Calculated properties

compound	space group	method	smallest first-neighbour distance of copper [Å]	maximum distance from Cu to its first-shell neighbors [Å]
Hf₂Cu₂In₂Se₅S	Pm	r2SCAN	2.290	2.670
Sn₂CuAu₂Ni₃	Pm	r2SCAN	2.594	2.987